[ωB97M-V//r²SCAN+rVV10] bilayer-stepped 4H-SiC(000-1), otherwise H-saturated, reaction Br* + H* → HBr(g) (recombinative desorption) at two neighbouring atoms of a step's edge (Si-Br and Si-H), lateral cell area of 2.62 nm² (remark: r2SCAN+rVV10 missed its lab check on barriers; a spin crossing wasn't calculated; the saddle may be that of another motion): activation barrier = 4.42 eV, reverse barrier (from the adsorbed products) = 0.03 eV
[ωB97M-V//r²SCAN+rVV10] amorphous SiO2 with 4.1 OH per nm², reaction C4H10O3P* + H* → C4H10 + HO3P* at a full inhibitor layer of butylphosphonic acid (bound by BuPO3H2 + OH* → PC4H10O3* + H2O; 3.4 per nm²), 1.45 nm² cell (remark: r2SCAN+rVV10 missed its lab check on layers' densities and losses; one patch of a glass that a learned potential made; the slab has a lower form): activation barrier = 3.47 eV
[HSE06-D3(BJ)//r²SCAN+rVV10 with a CCSD(T) cluster correction] (2×1)-reconstructed Si(100) carrying one H on every dimer atom, etch step (*Si)2(*SiH)SiCl + Cl2(g) → (*Si)2SiCl2 + *SiHCl (Cl2 breaking the Si-Si dimer bond), A = 1.18 nm² per surface cell (remark: r2SCAN+rVV10 missed its lab check on barriers; a lower path may exist): activation barrier (from the adsorbed state) = 0.80 eV, transition-state energy (relative to the separated reactants) = 0.51 eV, reverse barrier = 3.96 eV, overall barrier (largest rise from any state to a later one) = 0.80 eV
[HSE06-D3(BJ)//r²SCAN+rVV10] α-AlF3(01-12), six-coordinated site, ligand transfer F* + SiHCl(CH3)2 → Cl* + SiHF(CH3)2, which hands Cl to a top Al atom (originally bonded to 6 F), A = 1.92 nm² per surface cell (remark: r2SCAN+rVV10 missed its lab check on barriers; a lower path may exist; the barrier may be largely the molecule's release from another site; the saddle may be that of another motion): activation barrier (from the adsorbed state) = 1.21 eV, transition-state energy (relative to the separated reactants) = 0.16 eV, reverse barrier (from the adsorbed products) = 1.68 eV, overall barrier (largest rise from any state to a later one, desorption included) = 1.46 eV
[r²SCAN+rVV10] amorphous TiO2 with 4.1 OH per nm², reaction C4H12NOSi* + H2 → C4H13NOSi + H* at a full inhibitor layer of bis(dimethylamino)dimethylsilane (bound by SiMe2(NMe2)2 + H* → SiC4H12N* + C2H7N; 2.0 per nm²), 1.46 nm² cell (remark: this method missed its lab check on layers' densities and losses; one patch of a glass that a learned potential made): activation barrier (from the adsorbed state) = 1.71 eV, transition-state energy (relative to the separated reactants) = 1.64 eV, reaction energy (from the separated reactants to the adsorbed products) = 1.50 eV, reaction energy (from the separated reactants to the separated products) = 2.57 eV, desorption energy of the gaseous product = 1.08 eV
[rev-vdW-DF2//r²SCAN+rVV10] clean Ru(0001) surface, reaction EtSH → C2H5S* + H* (by C-H scission; EtSH = ethanethiol), slab cell with a surface area of 1.01 nm² (remark: r2SCAN+rVV10 missed its lab check on barriers; a lower path may exist): activation barrier (from the adsorbed state) = 0.59 eV, transition-state energy (relative to the separated reactants) = -1.10 eV
[rev-vdW-DF2//r²SCAN+rVV10] bare W(110), reaction EtOH → OEt* + H* (by O-H scission; EtOH = ethanol), 1.13 nm² cell (remark: r2SCAN+rVV10 missed its lab check on barriers): activation barrier (from the adsorbed state) = 0.32 eV, transition-state energy (relative to the separated reactants) = -0.65 eV
[HSE06-D3(BJ)//r²SCAN+rVV10] otherwise clean Si0.75Ge0.25(001)-2×1, strained to the lattice of Si (−1.0%), reaction Cl* + H* → HCl(g) (recombinative desorption) at neighbouring atoms of two dimers in one row (Si-Cl and Si-H), 2.36 nm² cell (remark: r2SCAN+rVV10 missed its lab check on barriers; one random arrangement of the alloy; the saddle may be that of another motion): activation barrier = 2.20 eV, reverse barrier (from the adsorbed products) = 0.08 eV, overall barrier (largest rise from any state to a later one, desorption included) = 2.54 eV
[r²SCAN on r²SCAN+rVV10 geometries] HfO2 glass, reaction Hf-O + H2O → Hf-OH + H-O of one molecule with one Hf-O bond, for one representative 2.48 Å Hf–O bond, attacked Hf coordinated by 7 O, leaving O by 3 Hf, at 96° and 138° to the breaking bond (remark: barely checked against measurements; a learned potential made the glass; other bonds change too; probably about 0.2 eV too low, to judge by coupled cluster on molecules; the search is unsure in glasses with a metal; includes the molecule's move from another atom, where it may react more easily; next to no barrier is left with zero-point energy): activation barrier (from the molecule's lowest state beside the bond) = 0.02 eV
[rev-vdW-DF2//r²SCAN+rVV10] Rh(111) clean surface, reaction HfCl4 → HfCl3* + Cl* (dissociative adsorption), lateral cell area of 0.99 nm² (remark: r2SCAN+rVV10 missed its lab check on barriers; its electronic state is in doubt; r2SCAN+rVV10's magnetism here may be an artefact): activation barrier (from the adsorbed state) = 0.15 eV, transition-state energy (relative to the separated reactants) = -1.98 eV, reverse barrier = 0.01 eV
[HSE06-D3(BJ)//r²SCAN+rVV10] a-Si3N4 surface bearing 4.3 NH2 groups and 4.3 NH groups per nm², reaction Ta(NtBu)(NMe2)3 → TaC10H27N4* (in which the surface's N-Si bond parts; Ta(NtBu)(NMe2)3 = (tert-butylimido)tris(dimethylamido)tantalum), slab cell with a surface area of 1.16 nm² (remark: r2SCAN+rVV10 missed its lab check on barriers; crowded by its periodic images; its edge-sharing tetrahedra may be unusually reactive; one patch of a glass that a learned potential made; the slab has a lower form): activation barrier (from the adsorbed state) = 1.23 eV
[rev-vdW-DF2//r²SCAN+rVV10] clean Mo(110) surface, reaction phenol → C6H5O* + H* (by C-H scission), slab cell with a surface area of 1.12 nm² (remark: r2SCAN+rVV10 missed its lab check on barriers): activation barrier (from the adsorbed state) = 0.88 eV, transition-state energy (relative to the separated reactants) = -1.80 eV
[r²SCAN+rVV10] hydrogen-covered silicon (001)-2×1 surface with a single subsurface phosphorus atom immediately under the reacting site, reaction SiCl2(g) + H* → SiHCl2* (insertion in a surface bond) at a surface Si atom, lateral cell area of 2.36 nm² (remark: not checked against measurements; a barrierless path may exist; its electronic state is in doubt; other bonds change too): activation barrier (from the start of the path) = 0.55 eV, transition-state energy (relative to the separated reactants) = -0.53 eV, reverse barrier = 1.47 eV
[optB88-vdW//r²SCAN+rVV10] clean TiN (100) facet, reaction [C6H6N]* + Mo(NMe2)4 → NMe2* + [C6H6N]Mo(NMe2)3 (Mo(NMe2)4 = tetrakis(dimethylamido)molybdenum) at a full inhibitor layer of aniline (bound by aniline → C6H6N* + ½ H2; 4.5 per nm²), slab cell with a surface area of 1.78 nm² (remark: not checked against measurements; from a constrained structure, not a true saddle; its electronic state is in doubt): activation barrier (from the adsorbed state) = 4.53 eV
[RPBE//r²SCAN+rVV10] bare Si0.25Ge0.75(001)-2×1 surface, reaction SiH2Cl2(g) → SiHCl2* + H* (dissociative adsorption) at the two atoms of one dimer (bare Si and bare Si), lateral cell area of 2.51 nm² (remark: r2SCAN+rVV10 missed its lab check on barriers; one random arrangement of the alloy): activation barrier (from the adsorbed state) = 0.09 eV, transition-state energy (relative to the separated reactants) = 0.39 eV, reverse barrier = 1.96 eV, overall barrier (largest rise from any state to a later one) = 0.39 eV
[r²SCAN+rVV10] HfF4(100) surface, ligand transfer F* + GeCl4 → Cl* + GeFCl3, which hands Cl to a top Hf atom (originally bonded to 6 F), A = 1.52 nm² per surface cell (remark: this method missed its lab check on barriers): activation barrier (from the adsorbed state) = 0.67 eV, transition-state energy (relative to the separated reactants) = 0.02 eV, reverse barrier (from the adsorbed products) = 0.43 eV, overall barrier (largest rise from any state to a later one, desorption included) = 0.96 eV
[rev-vdW-DF2//r²SCAN+rVV10] Cu2O(100) with bridging OH at an areal density of 5.6/nm², standing in for copper's native oxide, reaction O-H* + RuCp2 → O-Ru(C5H5)* + CpH (RuCp2 = bis(cyclopentadienyl)ruthenium), slab cell with a surface area of 1.43 nm² (remark: r2SCAN+rVV10 missed its lab check on barriers): activation barrier (from the adsorbed state) = 2.04 eV, transition-state energy (relative to the separated reactants) = 1.39 eV
[RPBE//r²SCAN+rVV10] hydrogen-terminated germanium (111) with one Ge-H bond per top-layer atom, etch step (*Ge)3GeF + HF(g) + HF(g) → (*Ge)2GeF2 + *GeH + HF(g) (HF breaking the Ge-Ge back bond, with a second HF as the proton's relay), 1.25 nm² slab model (remark: r2SCAN+rVV10 missed its lab check on barriers): activation barrier (from the adsorbed state) = 2.42 eV, transition-state energy (relative to the separated reactants) = 2.01 eV, reverse barrier (from the adsorbed products) = 1.40 eV
[rev-vdW-DF2//r²SCAN+rVV10] hydroxylated m-ZrO2(-111), bridging OH coverage 4.5 nm⁻², reaction O-H* + Hf(MeCp)2Me2 → O-Hf(MeCp)Me2* + MeCpH (Hf(MeCp)2Me2 = dimethylbis(methylcyclopentadienyl)hafnium), slab cell with a surface area of 1.33 nm² (remark: r2SCAN+rVV10 missed its lab check on barriers; a lower path may exist): activation barrier (from the adsorbed state) = 1.20 eV, transition-state energy (relative to the separated reactants) = 0.28 eV
[RPBE//r²SCAN+rVV10] otherwise clean Si0.5Ge0.5(001)-(2×1) strained to the Si lattice constant (−2.0%), reaction SiHCl2* → SiCl2* + H* (decomposition of an adsorbed fragment; the group's H moves to a surface Si atom that is three or more bonds from its site, and its Si atom bonds to a surface Ge atom that is two bonds from its site) at the two atoms of one dimer (Si-SiHCl2 and Si-H), lateral cell area of 2.36 nm² (remark: r2SCAN+rVV10 missed its lab check on barriers; a lower path may exist; one random arrangement of the alloy; the reference surface relaxed to a lower form): activation barrier = 1.80 eV, reverse barrier = 2.16 eV
[HSE06-D3(BJ)//r²SCAN+rVV10] Si(001)-(2×1) with all other surface sites capped by H, reaction Ge2H6(g) → GeH3* + GeH3* (dissociative adsorption; GeH3 goes to the Si atom and GeH3 to the As atom) at the two atoms of one dimer (bare Si and bare As), lateral cell area of 2.36 nm² (remark: r2SCAN+rVV10 missed its lab check on barriers): activation barrier (from the adsorbed state) = 0.70 eV, transition-state energy (relative to the separated reactants) = 0.06 eV, overall barrier (largest rise from any state to a later one) = 0.70 eV
[ωB97M-V//r²SCAN+rVV10] hydroxyl-terminated α-Al2O3(0001), 15.3 bridging OH per nm², reaction (O)2AlCl* + H2O → (O)2Al(OH)* + HCl (co-reactant's ligand exchange; following O-H* + AlCl3 → O-AlCl2* + HCl and then O-H* + O-AlCl2* → (O)2AlCl* + HCl; the grafted Al is bonded to two O and one OH of the surface), lateral cell area of 1.37 nm² (remark: r2SCAN+rVV10 missed its lab check on barriers; the saddle may be that of another motion): activation barrier (from the adsorbed state) = 0.67 eV, transition-state energy (relative to the separated reactants) = 0.02 eV, reverse barrier (from an intermediate) = 0.21 eV, overall barrier (largest rise from any state to a later one, desorption included) = 1.20 eV
[HSE06-D3(BJ)//r²SCAN+rVV10] otherwise H-covered Al0.25Ga0.75N(0001), reaction CH3* + H* → CH4(g) (recombinative desorption) at two neighbouring top atoms (Ga-CH3 and Ga-H), H on three top atoms in four, 1.04 nm² cell (remark: r2SCAN+rVV10 missed its lab check on barriers; one random arrangement of the alloy): activation barrier = 2.59 eV, reverse barrier (from the adsorbed products) = 0.54 eV
[RPBE//r²SCAN+rVV10] clean GaSb(110), reaction As (adatom) + Sb (top layer) → As (top layer) + Sb (adatom) (an adatom's exchange into the top layer), 1.58 nm² cell (remark: not checked against measurements; a lower path may exist): activation barrier = 0.63 eV, reverse barrier = 0.89 eV, overall barrier (largest rise from any state to a later one) = 0.75 eV
[RPBE//r²SCAN+rVV10] In0.5Ga0.5P(001)-(2×2), H-covered, reaction Ga(CH3)3(g) + H* → Ga(CH3)2* + CH4(g) (exchange with a surface group; the molecule's C atom bonds to the surface group's H atom, and the rest of the molecule stays on the surface) at a surface P atom, one hydrogen bonded to each dimer, in-plane cell area 1.28 nm² (remark: not checked against measurements; one random arrangement of the alloy): activation barrier (from the adsorbed state) = 0.75 eV, transition-state energy (relative to the separated reactants) = 0.81 eV, reverse barrier (from the adsorbed products) = 1.24 eV, overall barrier (largest rise from any state to a later one, desorption included) = 0.81 eV
[rev-vdW-DF2//r²SCAN+rVV10] (10-10) face of GaN with no preadsorbed species, etch step *NH2 + *NH → *N + NH3(g) (NH3 forming from NH2 and a neighbouring NH; once the site has reacted with 3 HCl), 0.99 nm² slab model (remark: not checked against measurements; the initial surface may have a lower form): activation barrier = 3.01 eV, reverse barrier (from the adsorbed products) = 0.57 eV
[rev-vdW-DF2//r²SCAN+rVV10] clean Cu(111) surface, reaction [C4H9N]H* + RuO4 → [C4H9N]ORuO2(OH)* at a full inhibitor layer of butylamine (bound by BuNH2 → C4H10N* + ½ H2; 6.1 per nm²), slab cell with a surface area of 1.48 nm² (remark: not checked against measurements; an unconfirmed saddle; the adsorbed precursor is ionized, so this holds only at about one per cell): activation barrier (from the adsorbed state) = 1.27 eV